Simulation summary

- hexagonal indium boride InB<sub>2</sub> in P6/mmm: WC volume 12 Å3/atom
- triclinic copper silver niobium oxide Cu<sub>3</sub>AgNb<sub>4</sub>O<sub>12</sub> in P1, at 5 GPa: HSE06 computed energy band gap 1.9 eV
- tetragonal Ta<sub>2</sub>CN in P4/mmm: r²SCAN mass density 14.76 g/cm^3, average nearest-neighbor distance 2.217 Å, cell parameter a 3.136 Å, c-axis lattice parameter 4.438 Å, minimum distance from Ta to any other atom 2.217 Å
- rhombohedral intermetallic Co<sub>3</sub>Al<sub>2</sub> in R-3m: PBEsol volume 12 Å3/atom